DFT results

ZrMnZn4 in F-43m by PBEsol -> polycrystalline longitudinal elastic wave velocity vl 5.334 km/s, aggregate shear-wave velocity VS 3.094 km/s, Debye temperature (elastic) 421.7 K
BeCd3Se4 in P-43m by HSE06 -> polycrystalline longitudinal elastic wave velocity vl 3.969 km/s, aggregate shear-wave velocity VS 2.010 km/s, Debye temperature (elastic) 228.0 K
TaNbCrFe in No. 99 by PBEsol -> polycrystalline longitudinal elastic wave velocity vl 5.465 km/s, aggregate shear-wave velocity VS 2.622 km/s, Debye temperature (elastic) 364.0 K
Ir3Rh3TiAl in No. 69 by PBEsol -> polycrystalline longitudinal elastic wave velocity vl 5.640 km/s, aggregate shear-wave velocity VS 3.030 km/s, Debye temperature (elastic) 419.9 K
Cs2AgIrCl6 in No. 225 by PET-OMat-S (machine-learned potential) -> polycrystalline longitudinal elastic wave velocity vl 2.796 km/s, aggregate shear-wave velocity VS 1.188 km/s, Debye temperature (elastic) 132.0 K
Ba4Sc2TaSnO12 in No. 139 by PBEsol -> polycrystalline longitudinal elastic wave velocity vl 6.229 km/s, aggregate shear-wave velocity VS 3.570 km/s, Debye temperature (elastic) 490.6 K
BiMnSe3 in No. 11 by PBEsol -> polycrystalline longitudinal elastic wave velocity vl 2.838 km/s, aggregate shear-wave velocity VS 1.326 km/s, Debye temperature (elastic) 156.2 K
InGa5Al4P6Sb4 in No. 5 by SevenNet-0+D3(BJ) (machine-learned potential) -> polycrystalline longitudinal elastic wave velocity vl 4.703 km/s, aggregate shear-wave velocity VS 2.276 km/s, Debye temperature (elastic) 265.5 K
SnGe2SiSe7S in No. 1 by PBEsol -> polycrystalline longitudinal elastic wave velocity vl 2.687 km/s, aggregate shear-wave velocity VS 1.563 km/s, Debye temperature (elastic) 171.9 K
In3AlGaP5 in C2221 by GFN1-xTB (tight binding) -> polycrystalline longitudinal elastic wave velocity vl 5.226 km/s, aggregate shear-wave velocity VS 2.712 km/s, Debye temperature (elastic) 311.5 K
Co2Pd3Ni4 in No. 12 by PBEsol -> polycrystalline longitudinal elastic wave velocity vl 5.681 km/s, aggregate shear-wave velocity VS 2.930 km/s, Debye temperature (elastic) 427.4 K
NaCuAgPS4 in No. 82 by r2SCAN -> polycrystalline longitudinal elastic wave velocity vl 4.560 km/s, aggregate shear-wave velocity VS 2.106 km/s, Debye temperature (elastic) 257.8 K